First-principles data

* CN2NbTa2 (Pm), [100], [010] shear strain component = +4.5%: PBEsol+DMFT largest lasting moment of a d shell in the paramagnet 0.000 μB, largest instantaneous moment of a d shell 1.607 μB, mass enhancement of the quasiparticles 1.020
* fluorite-type CoSi2 (Fm-3m), -3% axial strain in the [111] direction: PBEsol+DMFT largest lasting moment of a d shell in the paramagnet 0.054 μB, largest instantaneous moment of a d shell 1.267 μB, mass enhancement of the quasiparticles 1.102
* AsFe2LaSb (Cmcm): PBEsol+DMFT largest lasting moment of a d shell in the paramagnet 0.991 μB, largest instantaneous moment of a d shell 1.979 μB, mass enhancement of the quasiparticles 2.052
* Ti2Si3C5 (P3m1): PBEsol+DMFT largest lasting moment of a d shell in the paramagnet 0.000 μB, largest instantaneous moment of a d shell 1.463 μB
* F6InSbV (P3): PBEsol+DMFT largest lasting moment of a d shell in the paramagnet 2.974 μB, largest instantaneous moment of a d shell 3.006 μB
* rock-salt TiN (Fm-3m): PBEsol+DMFT largest lasting moment of a d shell in the paramagnet 0.064 μB, largest instantaneous moment of a d shell 1.426 μB, mass enhancement of the quasiparticles 1.184
* Hf3RuZn2 (P4/mmm): PBEsol+DMFT largest lasting moment of a d shell in the paramagnet 0.096 μB, largest instantaneous moment of a d shell 1.471 μB, mass enhancement of the quasiparticles 1.041
* Co2N (Pnnm), (001) plane strained biaxially by +0.8%: PBEsol+DMFT largest lasting moment of a d shell in the paramagnet 0.306 μB, largest instantaneous moment of a d shell 1.552 μB, mass enhancement of the quasiparticles 1.664
* Hf2NTi (Immm): PBEsol+DMFT largest lasting moment of a d shell in the paramagnet 0.115 μB, largest instantaneous moment of a d shell 1.548 μB, mass enhancement of the quasiparticles 1.098
* VMoP2 (Pmc21): PBEsol+DMFT largest lasting moment of a d shell in the paramagnet 0.221 μB, largest instantaneous moment of a d shell 1.861 μB, mass enhancement of the quasiparticles 1.220
* 2H-MoTe2, [1-100], [0001] shear strain component = +4.5%: PBEsol+DMFT largest lasting moment of a d shell in the paramagnet 0.092 μB, largest instantaneous moment of a d shell 1.785 μB
* MoRh2Zr3 (P4/mmm): PBEsol+DMFT largest lasting moment of a d shell in the paramagnet 0.111 μB, largest instantaneous moment of a d shell 1.734 μB, mass enhancement of the quasiparticles 1.077
* W2RuAl3 (P63/mmc): PBEsol+DMFT largest lasting moment of a d shell in the paramagnet 0.060 μB, largest instantaneous moment of a d shell 1.387 μB, mass enhancement of the quasiparticles 1.035
* Al3MnRh2 (P4/mmm), (001) plane strained biaxially by +1.5%: PBEsol+DMFT largest lasting moment of a d shell in the paramagnet 2.373 μB, largest instantaneous moment of a d shell 2.849 μB
* CoFe2 (P-3m1), (0001) plane strained biaxially by -3%: PBEsol+DMFT largest lasting moment of a d shell in the paramagnet 2.169 μB, largest instantaneous moment of a d shell 2.530 μB
* Cr3Rb3S5Se (Cm): PBEsol+DMFT largest lasting moment of a d shell in the paramagnet 3.173 μB, largest instantaneous moment of a d shell 3.371 μB